DFT results

SrNi2P (strontium nickel phosphide) (R-3m, #166) / r2SCAN meta-GGA / bare plasma frequency ωpl: 4.92 eV / root-mean-square Fermi velocity: 5.70 ×10⁵ m/s / ρ0λ product: 12.7 ×10⁻¹⁶ Ω m² / lowest Drude plasma frequency: 1.02 eV / max. plasma freq.: 5.98 eV / best-axis ρλ: 8.65 ×10⁻¹⁶ Ω m²
CuAu5Zn6 intermetallic (Immm, #71) / r2SCAN meta-GGA / bare plasma frequency ωpl: 8.25 eV / root-mean-square Fermi velocity: 13.3 ×10⁵ m/s / ρ0λ product: 9.86 ×10⁻¹⁶ Ω m² / lowest Drude plasma frequency: 7.92 eV / max. plasma freq.: 8.57 eV / best-axis ρλ: 9.18 ×10⁻¹⁶ Ω m²